With r2SCAN+D3(BJ)-ATM, we obtain for Mg<sub>2</sub>Y<sub>3</sub>Ag [#123] an energy of formation of -0.19 eV per atom.
Calculations on In3Al2P4Sb [Imm2] with GGA-PBEsol yield an energy of formation of -0.26 eV per atom.
Calculations on Ag2CdGeO4 [I-4] with GGA-PBEsol yield an energy of formation of -0.89 eV per atom.
Calculations on HfSnSi2O8 [I-4m2] with LDA yield an energy of formation of -3.08 eV per atom.